r2SCAN predicts that Ti2CuAl (P4/mmm) has a states at the Fermi level per eV per atom of its element (Ti 3d) of 0.83, a states at the Fermi level per eV per atom of its element (Cu 3d) of 0.13 and a states at the Fermi level per eV per atom of its element (Al 3p) of 0.14.
r²SCAN shifted to the HSE06 gap gives RbTa3O6(TeO3)2 (Pbcm) a refractive index at 589 nm (along a) of 2.14, a refractive index at 589 nm (along b) of 2.03 and a refractive index at 589 nm (along c) of 2.13.
r²SCAN+rVV10 gives K4Ac3PuS8 (R-3m) a nearest neighbours (Pu–S) of 2.87 Å, a nearest neighbours (Ac–S) of 2.98 Å and a nearest neighbours (K–S) of 3.23 Å.
r2SCAN predicts that Cs2RbCo(CN)6 (P21/c) has an electron density of states mass of 22 m_e, an effective density of conduction states at 300 K of 2.6e+21 per cm³, a distance to the next conduction band of 0.00 eV, a hole density of states mass of 30 m_e, an effective density of valence states at 300 K of 4.1e+21 per cm³ and a distance to the next valence band of 0.00 eV.